Calculated properties

An O atom (bonded to 1 In, 2 Ga and 1 Zn; 3.75 Å from the defect) at an O vacancy (charge 0; the missing O was bonded to 1 In, 1 Ga and 1 Zn; nearest metals In at 1.4 Å, Ga at 1.6 Å, Zn at 2.3 Å, Zn at 2.8 Å and Zn at 3.0 Å) in non-crystalline InGaZnO4 was studied in r²SCAN (remark: not checked against measurements; a learned potential made the glass; with the core hole its sign may differ), where its O 1s binding energy shift without final-state effects, relative to the O average in the defect-free film equals -0.16 eV and its ΔEB(O 1s, initial state) with respect to the same site in the defect-free cell equals 0.10 eV.
An O atom (bonded to 2 In and 1 Ga; 3.37 Å from the defect) at an O vacancy holding one H (charge -1; as H on metal; the missing O was bonded to 1 In and 2 Ga; nearest metals Ga at 1.7 Å, Ga at 1.9 Å, In at 2.0 Å, In at 3.2 Å and Ga at 3.2 Å) in amorphous indium-gallium oxide (3:1 In:Ga) was studied in r²SCAN (remark: not checked against measurements; a learned potential made the glass; it may ionize in a larger cell; metals trap two of the electrons, and in HSE06 such forms are almost never as stable as charge +1; without the cell's charged background, about 0.2 eV higher per unit of positive charge; with the core hole its sign may differ), where its O 1s binding energy shift without final-state effects, relative to the O average in the defect-free film equals 0.00 eV and its ΔEB(O 1s, initial state) with respect to the same site in the defect-free cell equals -0.09 eV.
An O atom (bonded to 3 Ga; 2.33 Å from the defect) at an O vacancy holding two H (charge 0; as two H on metals; the missing O was bonded to 4 Ga; nearest metals Ga at 1.8 Å, Ga at 2.1 Å, Ga at 2.2 Å, Ga at 2.3 Å and Ga at 3.2 Å) in amorphous Ga2O3 was studied in r²SCAN (remark: not checked against measurements; a learned potential made the glass; with the core hole its sign may differ), where its O 1s binding energy shift without final-state effects, relative to the O average in the defect-free film equals 0.51 eV and its ΔEB(O 1s, initial state) with respect to the same site in the defect-free cell equals 0.18 eV.
Within r²SCAN, an O atom (bonded to 3 In and 1 Zn; 3.27 Å from the defect) at an O vacancy holding one H (charge -1; as H on metal; the missing O was bonded to 1 In, 1 Ga and 2 Zn; nearest metals In at 1.4 Å, In at 2.1 Å, In at 2.1 Å, Zn at 3.0 Å and Ga at 3.4 Å) in In-Ga-Zn oxide (amorphous, 4:2:3 metal atomic ratio) (remark: not checked against measurements; a learned potential made the glass; metals trap two of the electrons, and in HSE06 such forms are almost never as stable as charge +1; without the cell's charged background, about 0.2 eV higher per unit of positive charge; with the core hole its sign may differ) is found to have an O 1s binding energy shift without final-state effects, relative to the O average in the defect-free film of 0.06 eV and a ΔEB(O 1s, initial state) with respect to the same site in the defect-free cell of -0.26 eV.
Within r²SCAN, an O atom (bonded to 1 In and 2 Ga; 2.45 Å from the defect) at interstitial H (charge -1; as H on metal; nearest metals Zn at 1.8 Å, In at 1.8 Å, Ga at 2.3 Å, Zn at 2.6 Å and In at 3.5 Å) in In-Ga-Zn oxide (amorphous, 3:1:2 metal atomic ratio) (remark: not checked against measurements; a learned potential made the glass; usually not the lowest form at this charge; without the cell's charged background, about 0.2 eV higher per unit of positive charge; with the core hole its sign may differ) is found to have an O 1s binding energy shift without final-state effects, relative to the O average in the defect-free film of 0.29 eV and a ΔEB(O 1s, initial state) with respect to the same site in the defect-free cell of 0.01 eV.
Within r²SCAN, an O atom (bonded to 1 In and 3 Zn; 3.95 Å from the defect) at interstitial H (charge -1; as a hydroxyl; nearest metals Zn at 2.4 Å, Zn at 2.5 Å, Zn at 2.5 Å, Ga at 2.7 Å and In at 2.8 Å) in In-Ga-Zn oxide (amorphous, 5:1:6 metal atomic ratio) (remark: not checked against measurements; a learned potential made the glass; it may ionize in a larger cell; metals trap two of the electrons, and in HSE06 such forms are almost never as stable as charge +1; includes a lasting rearrangement of the glass; without the cell's charged background, about 0.2 eV higher per unit of positive charge; with the core hole its sign may differ) is found to have an O 1s binding energy shift without final-state effects, relative to the O average in the defect-free film of -0.27 eV and a ΔEB(O 1s, initial state) with respect to the same site in the defect-free cell of -0.06 eV.
An O atom (bonded to 2 In and 2 Zn; 3.27 Å from the defect) (the lower in shift of 2 such) at an O vacancy holding one H (charge +1; as H on metal; the missing O was bonded to 3 In and 1 Zn; nearest metals In at 2.0 Å, In at 2.3 Å, In at 2.5 Å, Zn at 2.6 Å and Zn at 2.6 Å) in amorphous In-Zn oxide (In:Zn = 1:1) was studied in r²SCAN (remark: not checked against measurements; a learned potential made the glass; without the cell's charged background, about 0.2 eV higher per unit of positive charge; with the core hole its sign may differ), where its O 1s binding energy shift without final-state effects, relative to the O average in the defect-free film equals -0.14 eV and its ΔEB(O 1s, initial state) with respect to the same site in the defect-free cell equals -0.07 eV.
Within r²SCAN, an O atom (bonded to 2 Ga and 1 Zn; 3.46 Å from the defect) at an O vacancy (charge +2; the missing O was bonded to 2 Ga and 1 Zn; nearest metals Zn at 1.9 Å, Ga at 2.2 Å, Zn at 2.5 Å, Zn at 2.6 Å and Ga at 2.9 Å) in amorphous In-Ga-Zn oxide (In:Ga:Zn = 1:1:2) (remark: not checked against measurements; a learned potential made the glass; includes a lasting rearrangement of the glass; without the cell's charged background, about 0.2 eV higher per unit of positive charge; with the core hole its sign may differ) is found to have an O 1s binding energy shift without final-state effects, relative to the O average in the defect-free film of -0.22 eV and a ΔEB(O 1s, initial state) with respect to the same site in the defect-free cell of -0.49 eV.
Within r²SCAN, an O atom (bonded to 1 In, 1 Ga and 1 Zn; 2.83 Å from the defect) at interstitial H (charge +1; as a hydroxyl; nearest metals Zn at 2.5 Å, Zn at 2.5 Å, In at 2.7 Å, Zn at 2.7 Å and In at 3.0 Å) in In-Ga-Zn oxide (amorphous, 2:1:3 metal atomic ratio) (remark: not checked against measurements; a learned potential made the glass; without the cell's charged background, about 0.2 eV higher per unit of positive charge; with the core hole its sign may differ) is found to have an O 1s binding energy shift without final-state effects, relative to the O average in the defect-free film of 0.11 eV and a ΔEB(O 1s, initial state) with respect to the same site in the defect-free cell of -0.08 eV.
Within r²SCAN, an O atom (bonded to 1 Ga and 3 Zn; 2.99 Å from the defect) at interstitial H (charge -1; as H on metal; nearest metals Zn at 1.7 Å, In at 1.9 Å, Zn at 2.8 Å, Zn at 2.9 Å and Zn at 3.2 Å) in In-Ga-Zn oxide (amorphous, 1:3:6 metal atomic ratio) (remark: not checked against measurements; a learned potential made the glass; usually not the lowest form at this charge; without the cell's charged background, about 0.2 eV higher per unit of positive charge; with the core hole its sign may differ) is found to have an O 1s binding energy shift without final-state effects, relative to the O average in the defect-free film of -0.50 eV and a ΔEB(O 1s, initial state) with respect to the same site in the defect-free cell of -0.30 eV.